Calculated properties

compound; case; theory; remark; energy change of the surface reaction, each species adsorbed on its own [eV]
reaction Ru(hfac)2(CO)2* → Ru(CF3C(O)CC(CF3)O)(hfac)(CO)2* + H* on Ru(0001); hfac: hexafluoroacetylacetonate; r²SCAN+rVV10//rev-vdW-DF2; this method puts whole depositions too far uphill; -0.98